Within PBEsol on rescaled r²SCAN geometries, Cl bound to the Ti vacancy in Ti5Si3 (P6_3/mcm) (the lowest of the inequivalent Ti sites, Cl next to 5 Ti, including the vacancy's formation, Cl taken from HCl with release of H2, removed Ti referred to the pure element) (remark: not checked against measurements; a site further from the vacancy may bind it more) is found to have a solution energy E_sol excluding zero-point energy of 1.98 eV and an energy of dissolution (r2SCAN ZPVE included) of 1.98 eV. Ti on Zr's site in ZrSi2 (Cmcm) was studied in r²SCAN (remark: not checked against measurements), where its Ti impurity formation energy, referenced to bulk Ti and bulk Zr equals 0.62 eV. Within PBEsol on r²SCAN geometries, Pd on C's site in Ti2AlC (P63/mmc) (remark: not checked against measurements) is found to have a defect formation energy of dissolved Pd, carbon chemical potential from diamond, Pd from its bulk of 5.74 eV. Within r²SCAN+rVV10 on r²SCAN geometries, an extra Y atom in OSG (SiCOH) with a CH3:Si ratio of 1:3 (charge +1, Fermi level at mid-gap, mean over cells' lowest sites) (remark: not checked against measurements; the glass is a bond-switching model) is found to have a solution energy with bulk yttrium as the reference state of -1.08 eV and a formation energy with μ_Y set to the energy of an isolated Y atom of -5.41 eV. Within RPBE on r²SCAN geometries, substitutional Si on the B site (SiB) in HfB2 (P6/mmm) (rich limits set by the pure elements or spontaneous vacancies, ignoring other compounds) (remark: not checked against measurements; may not be converged with the cell's size) is found to have a Si impurity formation energy in the Hf-rich limit, referenced to bulk Si of 1.23 eV and a Si impurity formation energy in the B-rich limit, referenced to bulk Si of 2.69 eV. Within r²SCAN, Li on Al's site in OsAl (Pm-3m) (rich limits set by the pure elements or spontaneous vacancies, ignoring other compounds) (remark: not checked against measurements) is found to have a Li impurity formation energy in the Os-rich limit, referenced to bulk Li of 1.56 eV and a Li impurity formation energy in the Al-rich limit, referenced to bulk Li of 2.45 eV. Within optB86b-vdW on r²SCAN geometries, substitutional Sc on the Ti site (ScTi) in TiSi2 (Cmcm) (rich limits set by the pure elements or spontaneous vacancies, ignoring other compounds) (remark: not checked against measurements) is found to have a Sc impurity formation energy in the Ti-rich limit, referenced to bulk Sc of 0.09 eV and a Sc impurity formation energy in the Si-rich limit, referenced to bulk Sc of -1.61 eV. Interstitial B in Ta2C (P-3m1) (most stable site, B taken from B2H6 with release of H2) was studied in RPBE on rescaled r²SCAN geometries (remark: not checked against measurements), where its solution energy E_sol excluding zero-point energy equals 0.25 eV and its energy of dissolution (r2SCAN ZPVE included) equals -0.05 eV. interstitial Ir in amorphous Ta2O5 (charge 0, mean over cells' lowest sites) was studied in r²SCAN (remark: not checked against measurements; a learned potential made the glass), where its solution energy with bulk iridium as the reference state equals 3.45 eV and its formation energy with μ_Ir set to the energy of an isolated Ir atom equals -3.65 eV. Within optB86b-vdW on r²SCAN geometries, substitutional La on the Nb site (LaNb) in NbB2 (P6/mmm) (remark: not checked against measurements) is found to have a La impurity formation energy, referenced to bulk La and bulk Nb of 3.57 eV. Within r²SCAN, S trapped at a vacancy of Rh in RhSi (Pnma) (S next to 4 Si and 1 Rh, including the vacancy's formation, S taken from S2 gas, removed Rh referred to the pure element) (remark: not checked against measurements) is found to have a solution energy E_sol excluding zero-point energy of 2.62 eV and a ZPE-corrected solution energy of 2.65 eV. One Ar atom in non-crystalline La2Si2O7 (at one cell's lowest site, centred 2.89 Å from the nearest atom of the undisturbed glass, closest contact Ar to O 2.99 Å) was studied in PBE0-D3(BJ) on r²SCAN+rVV10 geometries (remark: not checked against measurements; a learned potential made the glass), where its ΔE_sol (free gas → dissolved state, negative if exothermic) equals -0.06 eV. B trapped at a vacancy of Al in Ta2AlC (P63/mmc) (B next to 4 Al and 6 Ta, including the vacancy's formation, B taken from α-rhombohedral B, removed Al referred to the pure element) was studied in r²SCAN+rVV10 on rescaled r²SCAN geometries (remark: not checked against measurements), where its solution energy E_sol excluding zero-point energy equals 2.57 eV. One H2O molecule in amorphous GeO2 (at one cell's lowest site, centred 2.35 Å from the nearest atom of the undisturbed glass, closest contact H to O 1.74 Å) was studied in rev-vdW-DF2 on r²SCAN+rVV10 geometries (remark: not checked against measurements; a learned potential made the glass), where its ΔE_sol (free gas → dissolved state, negative if exothermic) equals -0.81 eV. Within r²SCAN on r²SCAN+rVV10 geometries, one triplet O2 molecule in non-crystalline Y2O3 (at one cell's lowest site, centred 2.05 Å from the nearest atom of the undisturbed glass, closest contact O to O 2.58 Å) (remark: not checked against measurements; a learned potential made the glass; bonds of the glass change; the search can miss sites where the gas takes an electron or reacts; the gas is partly an ion, which semilocal DFT favours) is found to have a ΔE_sol (free gas → dissolved state, negative if exothermic) of 0.24 eV. Within RPBE on r²SCAN geometries, substitutional Os on the W site (OsW) in WN (Pm-3m) (remark: not checked against measurements) is found to have an Os impurity formation energy, referenced to bulk Os and bulk W of 1.69 eV. Substitutional Hf on the Ta site (HfTa) in TaC (Fm-3m) was studied in optB86b-vdW on r²SCAN geometries (remark: not checked against measurements), where its Hf impurity formation energy, referenced to bulk Hf and bulk Ta equals -0.92 eV. Within r²SCAN, Cl bound to the Mo vacancy in MoN (Pnma) (Cl next to 5 Mo and 6 N, host N displaced off the lattice sites, including the vacancy's formation, Cl taken from Cl2 gas, removed Mo referred to the pure element) (remark: not checked against measurements; the defect's cell may have distorted, which slightly raises its energy) is found to have a solution energy E_sol excluding zero-point energy of 4.61 eV and a ZPE-corrected solution energy of 4.66 eV. Mo on Rh's site in RhAl (Pm-3m) (rich limits set by the pure elements or spontaneous vacancies, ignoring other compounds) was studied in r²SCAN (remark: not checked against measurements), where its Mo impurity formation energy in the Rh-rich limit, referenced to bulk Mo equals 2.05 eV and its Mo impurity formation energy in the Al-rich limit, referenced to bulk Mo equals 0.26 eV. Within HSE06 on r²SCAN geometries, an extra Sn atom in amorphous Si4O5N2 (charge +1, Fermi level at mid-gap, mean over cells' lowest sites) (remark: not checked against measurements; a learned potential made the glass; charge or spin leaves the guest in some cells) is found to have a formation energy with μ_Sn set to the energy of an isolated Sn atom of -1.42 eV. Substitutional Ga on the Ta site (GaTa) in Ta2N (P-31m) was studied in PBEsol on r²SCAN geometries (remark: not checked against measurements), where its Ga impurity formation energy, referenced to bulk Ga and bulk Ta equals 2.44 eV. Substitutional Ru on the Ni site (RuNi) in Ni3Si (Pm-3m) (rich limits set by the pure elements or spontaneous vacancies, ignoring other compounds) was studied in r²SCAN (remark: not checked against measurements), where its Ru impurity formation energy in the Ni-rich limit, referenced to bulk Ru equals 0.83 eV and its Ru impurity formation energy in the Si-rich limit, referenced to bulk Ru equals 0.25 eV. an extra Ag atom in amorphous SiO2 with one OH group to six Si (charge -1, Fermi level at mid-gap, mean over cells' lowest sites) was studied in HSE06 on r²SCAN geometries (remark: not checked against measurements; the glass is a bond-switching model), where its formation energy with μ_Ag set to the energy of an isolated Ag atom equals 1.53 eV. The bound vacancy–fluorine pair in Au (Fm-3m) (F next to 12 Au, including the vacancy's formation, F taken from HF with release of H2) was studied in r²SCAN+rVV10 on rescaled r²SCAN geometries (remark: not checked against measurements), where its solution energy E_sol excluding zero-point energy equals 1.69 eV.